Simulation summary

Task: estimate the r2SCAN meta-GGA result for HfMoN2 (space group P-6m2).
Answer: density of electronic states g(E) within roughly 0.2 eV on either side of the Fermi level 0.416 states/eV per atom and Fermi velocity averaged over the Fermi surface 4.756 10⁵ m/s

Q: What does GGA-PBEsol give for ScTi3N4 (space group Pm-3m) (on the lattice of ScIn3N4)?
A: The density of electronic states g(E) within roughly 0.2 eV on either side of the Fermi level is 0.552 states/eV per atom.

Q: What does WC give for GeMoSi (space group Cm)?
A: The density of electronic states g(E) within roughly 0.2 eV on either side of the Fermi level is 0.118 states/eV per atom.

Task: estimate the GGA-PBEsol result for a free-standing 2D crystal of germanium ditelluride (remark: doubtful).
Answer: density of electronic states g(E) within roughly 0.2 eV on either side of the Fermi level 0.402 states/eV per atom

Task: estimate the GGA-PBEsol result for Zr3C2 (space group P63/mmc).
Answer: density of electronic states g(E) within roughly 0.2 eV on either side of the Fermi level 0.215 states/eV per atom

Q: What does GGA-PBE give for GeSiSn2 (space group R3m) (uniaxial strain ∥ [0001]: -3%)?
A: The density of electronic states g(E) within roughly 0.2 eV on either side of the Fermi level is 0.169 states/eV per atom.

Task: estimate the GGA-PBEsol result for the cobalt nickel germanide CoNi3Ge4 (space group Pm).
Answer: density of electronic states g(E) within roughly 0.2 eV on either side of the Fermi level 0.333 states/eV per atom

Task: estimate the GGA-PBEsol result for HfTaW4 intermetallic (space group F-43m).
Answer: density of electronic states g(E) within roughly 0.2 eV on either side of the Fermi level 0.463 states/eV per atom

Q: What does revPBE give for α-zirconium (space group P6_3/mmc) (uniaxial strain ∥ [0001]: +0.5%)?
A: The density of electronic states g(E) within roughly 0.2 eV on either side of the Fermi level is 1.027 states/eV per atom and the Fermi velocity averaged over the Fermi surface is 2.876 10⁵ m/s.

Task: estimate the optB88-vdW result for Cu2NiBi (space group Fm-3m).
Answer: density of electronic states g(E) within roughly 0.2 eV on either side of the Fermi level 0.376 states/eV per atom and Fermi velocity averaged over the Fermi surface 6.025 10⁵ m/s

Task: estimate the GGA-PBE result for the platinum palladium silicide PtPdSi (space group F-43m) (-1.5% (001) biaxial strain).
Answer: density of electronic states g(E) within roughly 0.2 eV on either side of the Fermi level 0.363 states/eV per atom, Fermi velocity averaged over the Fermi surface 7.908 10⁵ m/s and average in-plane stress (tensile positive) -0.233 GPa

Task: estimate the rSCAN result for As2Cl2NbSb (space group P-6m2).
Answer: density of electronic states g(E) within roughly 0.2 eV on either side of the Fermi level 0.516 states/eV per atom

When Fe (Im-3m) is measured, the shear modulus is 81.6 GPa (293 K, soft) and the Young's modulus is 210 GPa (welded).
Task: estimate the GGA-PBE result for iron (space group Fm-3m) (remark: doubtful).
Answer: density of electronic states g(E) within roughly 0.2 eV on either side of the Fermi level 1.608 states/eV per atom, Fermi velocity averaged over the Fermi surface 3.771 10⁵ m/s, shear modulus (VRH average) 175.3 GPa, polycrystalline Young's modulus (Hill) 436.3 GPa, C11 425.5 GPa and C12 214.0 GPa

Q: What does GGA-PBE give for the barium zinc silicide BaZn4Si3 (space group P4/mmm)?
A: The density of electronic states g(E) within roughly 0.2 eV on either side of the Fermi level is 0.229 states/eV per atom.

Q: What does r2SCAN meta-GGA give for a free-standing 2D crystal of molybdenum rhenium sulfide MoReS4?
A: The density of electronic states g(E) within roughly 0.2 eV on either side of the Fermi level is 0.528 states/eV per atom.

Task: estimate the GGA-PBEsol result for θ-tantalum nitride (P = 12 GPa).
Answer: density of electronic states g(E) within roughly 0.2 eV on either side of the Fermi level 0.035 states/eV per atom

Q: What does DFT-LDA give for CHf2N3Nb2 (space group Pm) (+1.5% (001) biaxial strain)?
A: The density of electronic states g(E) within roughly 0.2 eV on either side of the Fermi level is 0.286 states/eV per atom.

Q: What does AM05 give for LaLuTi2O6 (space group I-42m)?
A: The density of electronic states g(E) within roughly 0.2 eV on either side of the Fermi level is 0.581 states/eV per atom.

Task: estimate the GGA-PBEsol result for Zr4CoCu intermetallic (space group I422).
Answer: density of electronic states g(E) within roughly 0.2 eV on either side of the Fermi level 1.120 states/eV per atom

Q: What does LAK give for B3N5Sb2 (space group R3m) (uniaxial strain ∥ [0001]: +2%)?
A: The density of electronic states g(E) within roughly 0.2 eV on either side of the Fermi level is 0.300 states/eV per atom.

Q: What does r2SCAN meta-GGA give for B2 AlPt (space group Pm-3m)?
A: The density of electronic states g(E) within roughly 0.2 eV on either side of the Fermi level is 0.317 states/eV per atom, the Fermi velocity averaged over the Fermi surface is 9.934 10⁵ m/s and the E − E(P213) is 123.3 meV per atom.

Task: estimate the GGA-PBEsol result for Hg2STe (space group P4/mmm) (at 3 GPa).
Answer: density of electronic states g(E) within roughly 0.2 eV on either side of the Fermi level 0.432 states/eV per atom, Fermi velocity averaged over the Fermi surface 7.430 10⁵ m/s and enthalpy relative to the P4/nmm phase 35.17 meV per atom

Task: estimate the PW91 result for PtNi3Al4 intermetallic (space group P4/mmm) (+2% (100) biaxial strain).
Answer: density of electronic states g(E) within roughly 0.2 eV on either side of the Fermi level 0.417 states/eV per atom

Task: estimate the SCAN result for the platinum nickel germanide PtNiGe2 (space group Pmc2_1) (+1.2% (001) biaxial strain).
Answer: density of electronic states g(E) within roughly 0.2 eV on either side of the Fermi level 0.287 states/eV per atom

Task: estimate the GGA-PBEsol result for Ni3In4 intermetallic (space group I4/mmm).
Answer: density of electronic states g(E) within roughly 0.2 eV on either side of the Fermi level 0.512 states/eV per atom

Task: estimate the r2SCAN meta-GGA result for tungsten carbide (space group P6_3mc) (-1% (0001) biaxial strain).
Answer: density of electronic states g(E) within roughly 0.2 eV on either side of the Fermi level 0.397 states/eV per atom, ΔE vs. the undeformed cell 1.768 meV per atom and average in-plane stress (tensile positive) -2.266 GPa

Task: estimate the r2SCAN meta-GGA result for the manganese tin selenide MnSnSe3 (space group R3) (uniaxial strain ∥ [0001]: -2%).
Answer: density of electronic states g(E) within roughly 0.2 eV on either side of the Fermi level 0.432 states/eV per atom, spin polarisation of the electronic states near the Fermi level 38.06 % and maximum local spin moment 4.211 μ_B

Task: estimate the r2SCAN meta-GGA result for a free-standing 2D crystal of niobium tungsten sulfide NbW3S8 (uniaxial Δa/a0 = +2.4%, with a the shortest lattice vector).
Answer: density of electronic states g(E) within roughly 0.2 eV on either side of the Fermi level 0.262 states/eV per atom

Task: estimate the GGA-PBE result for copper dialuminide (space group I4/mmm) (same cell size and shape as RuAl2).
Answer: density of electronic states g(E) within roughly 0.2 eV on either side of the Fermi level 0.394 states/eV per atom and Fermi velocity averaged over the Fermi surface 10.39 10⁵ m/s

Task: estimate the vdW-DF2 result for C2N3Nb3Zr2 (space group R3m).
Answer: density of electronic states g(E) within roughly 0.2 eV on either side of the Fermi level 0.381 states/eV per atom

Task: estimate the r2SCAN meta-GGA result for the calcium magnesium hafnium phosphide CaMgHf2P4 (space group P4/mmm) (remark: doubtful).
Answer: density of electronic states g(E) within roughly 0.2 eV on either side of the Fermi level 0.194 states/eV per atom

Q: What does GGA-PBE give for CNi3Pb (space group Pm-3m) (same cell size and shape as MgCNi3)?
A: The density of electronic states g(E) within roughly 0.2 eV on either side of the Fermi level is 0.589 states/eV per atom, the shear modulus (VRH average) is 65.50 GPa, the polycrystalline Young's modulus (Hill) is 181.3 GPa, the C11 is 407.5 GPa, the C12 is 187.9 GPa and the C44 is 45.72 GPa.